Crystal & System & Functional & Remark & Result \\
\hline
amorphous gallium zinc oxide with an atomic Ga:Zn ratio of 1:5 & Zn atom (neighbours O at 1.94, 1.94, 2.06, 2.14 and 2.35 Å; nearest metal Zn at 2.95 Å; 2.51 Å from the defect) at interstitial H (charge +1; as a hydroxyl; nearest metals Zn at 2.4 Å, Zn at 2.4 Å, Zn at 2.5 Å, Zn at 2.6 Å and Zn at 2.8 Å) & LAK on r2SCAN geometries & such values missed their lab check; a learned potential made the glass; includes a lasting rearrangement of the glass & C_Q (e²qQ/h) of ⁶⁷Zn -25.6 MHz; η (EFG) 0.20 \\
non-crystalline In–Ga–Zn oxide with [In]:[Ga]:[Zn] = 3:2:1 & Zn atom (bonded to 4 O at 1.87 to 2.03 Å), melt-quench model no. 5, without defects & HSE06 on r2SCAN geometries & such values missed their lab check; a learned potential made the glass & C_Q (e²qQ/h) of ⁶⁷Zn 22.5 MHz \\
non-crystalline In–Ga–Zn oxide with [In]:[Ga]:[Zn] = 1:2:1 & Zn atom (bonded to 4 O; 3.71 Å from the defect) at an O vacancy (charge +2; the missing O was bonded to 2 Ga and 2 Zn; nearest metals Ga at 2.1 Å, Zn at 2.2 Å, Zn at 2.5 Å, Ga at 2.6 Å and Ga at 3.4 Å) & r²SCAN & such values missed their lab check; a learned potential made the glass; the sign means little, as η is near 1 & C_Q (e²qQ/h) of ⁶⁷Zn -16.4 MHz; η (EFG) 0.94 \\
amorphous gallium zinc oxide with an atomic Ga:Zn ratio of 1:1 & Zn atom (bonded to 4 O; 2.72 Å from the defect) at interstitial H (charge -1; as a hydroxyl; nearest metals Zn at 2.4 Å, Zn at 2.5 Å, Ga at 2.6 Å, Zn at 2.7 Å and Ga at 2.9 Å) & LAK on r2SCAN geometries & such values missed their lab check; a learned potential made the glass; metals trap two of the electrons & C_Q (e²qQ/h) of ⁶⁷Zn 18.7 MHz \\
amorphous indium zinc oxide with an atomic In:Zn ratio of 1:1 & Zn atom (bonded to 4 O at 1.92 to 2.06 Å), melt-quench model no. 6, without defects & r²SCAN & such values missed their lab check; a learned potential made the glass & C_Q (e²qQ/h) of ⁶⁷Zn 21.0 MHz; η (EFG) 0.54 \\
amorphous In-Zn oxide (In:Zn = 5:1) & Zn atom (bonded to 4 O; 2.57 Å from the defect) at interstitial H (charge -1; as a hydroxyl; nearest metals Zn at 2.6 Å, In at 2.6 Å, In at 2.7 Å, In at 2.8 Å and In at 2.8 Å) & LAK on r2SCAN geometries & such values missed their lab check; a learned potential made the glass; it may ionize in a larger cell; metals trap two of the electrons, and in HSE06 such forms are almost never as stable as charge +1; includes a lasting rearrangement of the glass; the sign means little, as η is near 1 & C_Q (e²qQ/h) of ⁶⁷Zn -24.7 MHz \\
amorphous indium zinc oxide with an atomic In:Zn ratio of 1:5 & Zn atom (bonded to 4 O; 3.40 Å from the defect) at an O vacancy (charge +2; the missing O was bonded to 2 In and 2 Zn; nearest metals In at 2.4 Å, In at 2.5 Å, Zn at 2.6 Å, Zn at 2.6 Å and Zn at 3.4 Å) & HSE06 on r2SCAN geometries & such values missed their lab check; a learned potential made the glass & C_Q (e²qQ/h) of ⁶⁷Zn 19.2 MHz \\
amorphous indium zinc oxide with an atomic In:Zn ratio of 1:2 & Zn atom (bonded to 4 O; 3.41 Å from the defect) at an O vacancy holding two H (charge 0; as two H on metals; the missing O was bonded to 1 In and 3 Zn; nearest metals Zn at 1.8 Å, In at 1.8 Å, Zn at 2.2 Å, Zn at 2.7 Å and In at 3.2 Å) & HSE06 on r2SCAN geometries & such values missed their lab check; a learned potential made the glass & C_Q (e²qQ/h) of ⁶⁷Zn 15.7 MHz \\